Simulation summary

When Ti$_{4}$Ag$_{5}$Au (Amm2) is calculated with PBEsol (remark: doubtful: the cell and its end members may not have kept one structure), the energy of mixing ΔE$_{mix}$ (reference states: Ti$_{2}$Au$_{3}$ and Ti$_{2}$Ag$_{3}$, both in space group I4/mmm) is -7.037 meV atom⁻¹.